Calculated properties

## CrRhNi6 [P-6m2]
DFT-PBEsol results
unit-cell edge length a: 4.988 Å
c: 4.065 Å

## Sc₂ZnO₄ spinel, substitutional gallium on the zinc site (Ga_Zn), sublattice concentration 1/4
DFT-r2SCAN results
unit-cell edge length a: 8.717 Å
mean distance between the dopant and its 4 nearest neighbours: 1.920 Å
relative change in volume per atom: -0.323 %

## LuAuSi [P-6m2], In substituting for Si, 1 in 8
DFT-r2SCAN results
unit-cell edge length a: 4.315 Å
c: 7.238 Å
mean distance between the dopant and its 3 nearest neighbours: 2.684 Å
relative change in volume per atom: 2.405 %

## CaRh2Si2 [I4/mmm], Ge substituting for Si, 1 in 10
DFT-r2SCAN results
unit-cell edge length a: 4.080 Å
c: 10.04 Å
mean distance between the dopant and its 5 nearest neighbours: 2.474 Å
relative change in volume per atom: 0.727 %

## Ti5Si4 [P41212], Hf substituting for Ti (14-fold site), 1 in 20
DFT-r2SCAN results
unit-cell edge length a: 6.711 Å
c: 12.20 Å
mean distance between the dopant and its 14 nearest neighbours: 2.872 Å
relative change in volume per atom: 1.103 %

## Cd8SeTe7 [P3m1], Cl substituting for Se, 1 in 4
DFT-r2SCAN results
unit-cell edge length a: 4.617 Å
c: 30.07 Å
mean distance between the dopant and its 4 nearest neighbours: 2.880 Å
relative change in volume per atom: 0.727 %

## B2 C1 Sc1 [Pmma, No. 51], substitutional nitrogen on the carbon site (N_C), sublattice concentration 1/8
DFT-r2SCAN results
unit-cell edge length a: 5.879 Å
lattice parameter b: 3.218 Å
c: 4.089 Å
mean distance between the dopant and its 2 nearest neighbours: 1.469 Å
relative change in volume per atom: -0.681 %

## C1 Hf1 N2 Nb3 [C2, No. 5], substitutional molybdenum on the niobium site (Mo_Nb) (site 3 of 3), sublattice concentration 1/15
DFT-r2SCAN results
unit-cell edge length a: 6.300 Å
lattice parameter b: 8.776 Å
c: 4.441 Å
mean distance between the dopant and its 4 nearest neighbours: 2.191 Å
relative change in volume per atom: -0.501 %

## Ag3 La2 Ni1 [Pmm2, No. 25]
DFT-r2SCAN results
unit-cell edge length a: 3.770 Å
lattice parameter b: 4.725 Å
c: 7.912 Å
volumetric mass density: 7.776 g/cm3
mean nearest-neighbour (NN) spacing: 2.776 Å
average bond length from Ni to its 3 closest atoms: 2.627 Å

## La4PdAg3 [P4/mmm]
DFT-r2SCAN results
unit-cell edge length a: 3.778 Å
c: 15.14 Å
volumetric mass density: 7.576 g/cm3
mean nearest-neighbour (NN) spacing: 3.248 Å
shortest interatomic distance d_min: 3.188 Å

## Cr1 Cu2 S4 [P4̄2m, No. 111]
rVV10 results
unit-cell edge length a: 5.281 Å
c: 5.137 Å
volumetric mass density: 3.562 g/cm3
mean nearest-neighbour (NN) spacing: 2.192 Å
average bond length from Cu to its 4 closest atoms: 2.285 Å

## KSrNb2O6 [Cmmm], Se substituting for O (site 2 of 2), 1 in 18
DFT-r2SCAN results
unit-cell edge length a: 8.640 Å
lattice parameter b: 8.016 Å
c: 3.997 Å
mean distance between the dopant and its 2 nearest neighbours: 2.400 Å
relative change in volume per atom: 6.886 %

## Mo1 Se2 Te2 V1 [Pm, No. 6]
r2SCAN+rVV10 results
unit-cell edge length a: 5.995 Å
lattice parameter b: 3.425 Å
c: 13.56 Å
volumetric mass density: 6.678 g/cm3
mean nearest-neighbour (NN) spacing: 2.568 Å
conventional-cell β: 90.35 degrees

## cubic CaSiO₃ perovskite [Pm3̄m, No. 221], substitutional tin on the silicon site (Sn_Si), sublattice concentration 1/8
DFT-r2SCAN results
unit-cell edge length a: 3.632 Å
mean distance between the dopant and its 6 nearest neighbours: 1.955 Å
relative change in volume per atom: 5.237 %

## Al2 Ca1 Te4 [Cccm, No. 66], substitutional bismuth on the tellurium site (Bi_Te) (site 2 of 2), sublattice concentration 1/16
DFT-r2SCAN results
unit-cell edge length a: 6.795 Å
lattice parameter b: 11.57 Å
c: 11.50 Å
mean distance between the dopant and its 2 nearest neighbours: 2.733 Å
relative change in volume per atom: 0.284 %

## Ir3 La2 Si4 Ta1 [P4̄m2, No. 115], substitutional niobium on the tantalum site (Nb_Ta), sublattice concentration 1/4
DFT-r2SCAN results
unit-cell edge length a: 4.181 Å
c: 10.47 Å
mean distance between the dopant and its 4 nearest neighbours: 2.582 Å
relative change in volume per atom: 0.068 %